DFT results

r2SCAN meta-GGA predicts that H interstitial in low-density amorphous InGaZnO₄ (5.24 g/cm³) (charge state -1, H forms a hydroxyl on an O with two Zn neighbours (2.03, 2.12 Å) and one In (2.37 Å), nearest other O 2.5 Å from H) (remark: a learned potential made the glass; this method's wavenumbers just missed their lab check) has a harmonic ν(O-H) of 3718 cm^-1, an O-H bond length of 0.968 angstrom and a net charge on H by Bader partitioning of 0.57 e. transition-state theory on r2SCAN+rVV10 gives MoO2Cl2 adsorbed on clean TiC(100) (surface cell area 1.21 nm²) (remark: not checked against measurements) an Arrhenius activation energy E_a,des for desorption of the intact molecule, T = 250 °C of 3.51 eV, a lg(A/s⁻¹) for desorption of the undissociated molecule, T = 250 °C of 19.5, a 150 °C rate constant for desorption as the intact molecule, as log10(k/s⁻¹) of -22.4, a 250 °C rate constant for desorption as the intact molecule, as log10(k/s⁻¹) of -14.4, a 350 °C rate constant for desorption as the intact molecule, as log10(k/s⁻¹) of -9.0 and a 450 °C rate constant for desorption as the intact molecule, as log10(k/s⁻¹) of -5.1. r2SCAN+rVV10 gives the band of the rock of SiH2 bonded to two Si (the lower in wavenumber of 2 such; one mode per cell) at the reacting site before the step H* + H* → H2(g) (with both atoms from the first of two neighbouring top atoms that aren't dimerised (SiH-H and SiH-H); each site atom also has an outer H) on hydrogen-terminated Si(001) 2×1 surface (2.4 nm² surface cell) (remark: not checked against measurements; this method's intensities are noisy on Si and Ge, and weak ones by twofold or more; less sure, as it couples to atoms that were held) an IR intensity per cell with the field normal to the surface of 0.0 km/mol. r2SCAN+rVV10 predicts that a free-standing (10-10) film of 6 cation layers cut from wurtzite (P63mc) ZnO (2×1 cell, with 1 × (O added as a peroxide) on each face per 34 Å² cell) (remark: not checked against measurements) has a mean bond length of peroxide O bound to 2 cations (at the surface) of 1.94 Å and a mean Bader charge of peroxide O bound to 2 cations (at the surface) of -0.75 e.